We ran PET-OMat-S (machine-learned potential) on the tantalum vanadium silicide Ta2VSi6 (C222) and found that its formation energy per atom is -0.5 eV atom⁻¹.

When the hafnium ruthenium boride Hf2Ru6B (Fm-3m) is calculated with DFT-r2SCAN, the formation energy per atom is -0.4 eV atom⁻¹.

We ran DFT-PBEsol on ordered Ta0.5Nb1.5BC (Cm) and found that its formation energy per atom is -0.4 eV atom⁻¹.

We ran PET-OMAD-S (machine-learned potential) on the molybdenum rhenium silicide MoReSi (P-62m) and found that its formation energy per atom is -0.2 eV atom⁻¹.